Simulation summary

1. HfO₂ (hafnia) (Pca2₁, no. 29), V_Hf, N↑ − N↓ equivalent to 1 μB at q = -1 and 0 μB at q = -2: DFT-r2SCAN (remark: such barriers missed their lab check, and real ones can be far lower) classical e⁻ capture barrier (CCD curve crossing, q_initial = -1) 1.12 eV, Marcus electron-capture barrier, q = -1 1.47 eV, Marcus barrier for valence-band hole capture by the -2 charge state 0.00 eV